We ran r2SCAN+rVV10 on Ni2TeS2 (space group P-3) and found that its magnetic moment per atom is 0.04 μB per atom.